{"formula": "NbSi2", "sg": "P6222", "case": "interstitial Ir", "xc": "r2SCAN meta-GGA", "remark": "not checked against measurements", "dissolution energy of Ir, referenced to bulk Ir [eV]": 2.15}
{"formula": "TiSi2", "sg": "Cmcm", "case": "In on Ti's site", "xc": "PBEsol on r2SCAN geometries", "remark": "not checked against measurements", "solution energy of In relative to bulk In and bulk Ti [eV]": 5.74}
{"formula": "Rh", "sg": "Fm-3m, cubic", "case": "substitutional Bi", "xc": "PBEsol on r2SCAN geometries", "remark": "not checked against measurements", "dissolution energy of Bi, referenced to bulk Bi [eV]": 0.96}
{"formula": "AlNi", "sg": "Pm-3m, cubic", "case": "Y atom occupying a Ni lattice site", "xc": "RPBE on r2SCAN geometries", "remark": "not checked against measurements; may not be converged with the cell's size", "solution energy of Y relative to bulk Y and bulk Ni [eV]": 3.52}
{"formula": "an extra Mg atom in amorphous W2N", "case": "relaxed from the largest voids, mean over sites", "xc": "PBEsol on r2SCAN geometries", "remark": "not checked against measurements; a learned potential made the glass; the glass settled further at some sites; an estimate, as the glass settled further at some sites", "E_sol (ref. bulk Mg) [eV]": -0.26}
{"formula": "interstitial Ti in amorphous ZrB2", "case": "relaxed from the largest voids, site-averaged", "xc": "r2SCAN meta-GGA", "remark": "not checked against measurements; a learned potential made the glass", "E_sol (ref. bulk Ti) [eV]": -0.01}
{"formula": "Mo dissolved interstitially in a-SiCN:H with 21% H", "case": "charge state +2, EF at midgap, averaged over the lowest-energy site of each cell", "xc": "r2SCAN meta-GGA", "remark": "not checked against measurements; the glass is a bond-switching model; the guest binds to a flaw of the glass in some cells; the glass settled further in some cells", "E_sol (ref. bulk Mo) [eV]": 3.22, "solution energy relative to an isolated Mo atom [eV]": -2.39}
{"formula": "Co", "sg": "P63/mmc", "case": "interstitial P, ferromagnetic, most stable site, P next to 8 Co, P taken from P2 gas", "xc": "PBEsol on rescaled RPBE geometries", "remark": "not checked against measurements", "solution energy E_sol excluding zero-point energy [eV]": 0.82, "solution energy including RPBE zero-point energy [eV]": 0.87}
{"formula": "VSi2", "sg": "P6222, hexagonal", "case": "bound Br–vacancy pair, with the vacancy on the V site,, Br coordinated by 4 V and 8 Si, one Si displaced from its site onto the V sublattice, vacancy formation energy included, Br referenced to Br2 gas and removed V to elemental V", "xc": "RPBE on rescaled r2SCAN geometries", "remark": "not checked against measurements", "solution energy E_sol excluding zero-point energy [eV]": 7.11, "energy of solution corrected for zero-point vibrations using r2SCAN frequencies [eV]": 7.14}
{"formula": "amorphous-phase Sc2O3", "case": "one N2 molecule, lowest-energy interstitial site of one cell, centre 1.29 Å from the nearest pristine host atom, shortest contact with the host N···Sc 2.36 Å", "xc": "r2SCAN on r2SCAN+rVV10 geometries", "remark": "not checked against measurements; a learned potential made the glass; bonds of the glass change; for the intact gas, which may also react with the glass", "incorporation energy relative to the isolated gas species (negative if bound) [eV]": 2.17}
{"formula": "WN", "sg": "Pm-3m", "case": "Zr on W's site", "xc": "RPBE on r2SCAN geometries", "remark": "not checked against measurements", "solution energy of Zr relative to bulk Zr and bulk W [eV]": -0.80}
{"formula": "MoN", "sg": "Pnma, orthorhombic", "case": "Ir interstitial", "xc": "optB86b-vdW on r2SCAN geometries", "remark": "not checked against measurements; the perfect host can distort, which makes this less sure", "dissolution energy of Ir, referenced to bulk Ir [eV]": 8.09}
{"formula": "an extra Ni atom in amorphous GeO2", "case": "charge -1, Fermi level at mid-gap, mean over cells' lowest sites", "xc": "DD-PBE0 on r2SCAN geometries", "remark": "not checked against measurements; a learned potential made the glass; charge or spin leaves the guest in some cells; an electronic state is unsure", "solution energy relative to an isolated Ni atom [eV]": 0.46}
{"formula": "amorphous-phase As2Se3", "case": "one CH4 molecule, lowest-energy interstitial site of one cell, centre 3.05 Å from the nearest pristine host atom, shortest contact with the host H···As 2.98 Å", "xc": "PBE0-D3(BJ) on r2SCAN+rVV10 geometries", "remark": "not checked against measurements; a learned potential made the glass", "incorporation energy relative to the isolated gas species (negative if bound) [eV]": -0.25}
{"formula": "HfN", "sg": "Fm-3m, cubic", "case": "vanadium interstitial", "xc": "PBEsol on r2SCAN geometries", "remark": "not checked against measurements", "dissolution energy of V, referenced to bulk V [eV]": 8.54}
{"formula": "V2N", "sg": "P-31m, trigonal", "case": "Sn atom occupying a vanadium lattice site, chemical-potential range limited by precipitation of the pure elements or by vacancies forming spontaneously, without other compounds as competing phases", "xc": "RPBE on r2SCAN geometries", "remark": "not checked against measurements", "defect formation energy of dissolved Sn, V-rich chemical potentials, bulk Sn reference [eV]": 4.22, "defect formation energy of dissolved Sn, N-rich chemical potentials, bulk Sn reference [eV]": 2.95}